Relaxed structures from a DFT study of the aqueous cleavage of the Sn-O bond of Sn(OH)3-OSn(OH)3 (a cluster model of SnO2) by HF2⁻ with NH4⁺; 3 further explicit waters, its parts already together

They can include metastable forms and fragments. Learned potentials proposed many of the starting structures.

An intermediate (2 F, 17 H, 1 N, 10 O and 2 Sn atoms, singlet), relaxed in B3LYP-D4 in a continuum of water:
32
pbc="F F F"
O 2.814 -0.352 1.678
Sn 0.783 -0.285 1.811
O 0.613 1.764 1.719
O 0.57 -0.437 3.832
O 0.747 -0.342 -0.322
Sn -0.53 -1.124 -1.796
O -0.1 0.394 -3.085
O -2.011 -0.064 -0.846
O -0.897 -2.751 -0.407
F 0.962 -2.27 -2.504
F -1.831 -2.053 -3.013
N -0.981 2.538 -0.373
O 1.784 1.761 -1.724
O 0.477 -2.328 1.634
O -1.464 -0.112 1.685
H 3.207 -0.308 2.563
H 1.498 2.157 1.648
H 0.529 0.447 4.23
H 0.197 0.05 -3.943
H -2.903 -0.258 -1.174
H -0.693 -3.624 -0.781
H 1.241 0.432 -0.696
H -0.345 2.307 0.443
H -1.478 1.664 -0.651
H -1.658 3.259 -0.108
H -0.417 2.875 -1.16
H 2.674 1.61 -2.075
H 1.167 1.368 -2.394
H -0.337 -2.652 0.482
H 0.094 -2.699 2.445
H -1.914 -0.834 2.153
H -1.799 -0.134 0.729

An intermediate (2 F, 17 H, 1 N, 10 O and 2 Sn atoms, singlet), relaxed in B3LYP-D4 in a continuum of water:
32
pbc="F F F"
O 0.603 0.119 2.624
Sn 0.481 1.657 1.274
O -0.346 2.988 2.579
O 2.459 2.094 1.456
O 0.941 0.147 -0.208
Sn 0.051 -0.542 -1.997
O -0.908 -0.955 -3.727
O -1.541 -0.918 -0.743
O -0.637 1.502 -2.303
F 1.706 -3.291 0.301
F 1.737 0.081 -2.906
N -0.521 -2.165 1.603
O 0.184 2.878 -0.376
O -1.647 1.047 0.924
O 0.851 -2.441 -1.738
H 0.267 0.413 3.485
H 0.354 3.448 3.069
H 2.709 2.78 0.817
H -0.919 -1.911 -3.887
H -2.343 -1.165 -1.231
H -1.603 1.574 -2.378
H 1.907 0.056 -0.252
H -0.132 -1.311 2.088
H 0.268 -2.757 1.293
H -1.138 -2.69 2.228
H -1.039 -1.846 0.758
H -0.387 3.629 -0.149
H -0.341 2.139 -1.524
H -1.726 0.277 0.264
H -2.077 0.748 1.741
H 1.444 -2.691 -2.465
H 1.345 -2.894 -0.62

The products' complex (2 F, 17 H, 1 N, 10 O and 2 Sn atoms, singlet), relaxed in B3LYP-D4 in a continuum of water:
32
pbc="F F F"
O -1.9 0.121 2.47
Sn -0.796 -1.374 1.589
O -2.275 -2.757 1.45
O -1.753 -0.643 -0.24
O 0.798 -0.068 1.384
Sn 1.186 0.678 -2.485
O 0.721 -1.297 -2.134
O 1.718 2.605 -2.834
O -0.541 1.212 -1.461
F 2.944 0.024 -3.258
F 0.281 0.635 -4.286
N -1.248 2.427 1.039
O 2.151 0.774 -0.532
O 0.046 -2.342 3.166
O 0.38 -2.508 0.088
H -1.7 0.188 3.417
H -2.081 -3.509 2.031
H -1.985 -1.354 -0.859
H 1.271 -1.869 -2.692
H -0.9 2.07 0.121
H -1.259 0.082 -0.784
H 0.782 0.606 2.081
H 0.545 -1.996 -0.796
H 2.121 2.988 -2.039
H -1.529 1.606 1.642
H -2.052 3.044 0.884
H 1.58 0.397 0.263
H 3.016 0.333 -0.498
H 0.888 -1.924 3.405
H -0.505 2.958 1.504
H 1.254 -2.776 0.418
H -1.157 1.671 -2.053

The reactants' complex (2 F, 17 H, 1 N, 10 O and 2 Sn atoms, singlet), relaxed in B3LYP-D4 in a continuum of water:
32
pbc="F F F"
O 2.872 -1.337 -1.327
Sn 1.769 0.114 -0.449
O 2.495 -0.289 1.418
O 0.649 0.393 -2.302
O 0.241 -1.308 -0.006
Sn -1.894 -1.303 -0.06
O -3.912 -1.114 0.052
O -1.673 -0.755 -1.989
O -1.724 -3.242 0.394
F -0.124 3.641 -0.942
F 0.358 2.863 -3.033
N 0.397 -0.65 3.148
O 2.98 1.651 -0.957
O -1.643 0.142 1.337
O 0.403 1.554 0.467
H 0.113 3.285 -2.008
H 3.127 0.393 1.697
H 0.559 1.338 -2.617
H -4.357 -1.714 -0.568
H -2.491 -0.388 -2.363
H -2.604 -3.642 0.497
H 0.595 -2.203 -0.139
H 0.316 -1.638 3.409
H -0.443 -0.365 2.6
H 0.466 -0.085 4
H 1.254 -0.507 2.542
H 2.666 -1.403 -2.272
H 2.643 2.497 -0.625
H -0.281 0 -2.26
H -2.482 0.549 1.608
H -0.444 1.158 0.824
H 0.169 2.364 -0.075
